Crystal  System  Method  Remark  Log10 of the forward rate constant in s⁻¹ (200 °C)  Log10 of the forward rate constant in s⁻¹ (300 °C)  Log10 of the forward rate constant in s⁻¹ (400 °C)  Log10 of the backward rate constant in s⁻¹ (300 °C, per site at unit coverages)
the reaction C2H4* → CH2CH* + H* on Ru(0001) precovered with 9.8 CH per nm²  1.02 nm² cell  harmonic transition-state theory on r²SCAN+rVV10//rev-vdW-DF2  the same calculation in rev-vdW-DF2 missed its lab check on clean surfaces' barriers  8.3  9.1  9.7  5.7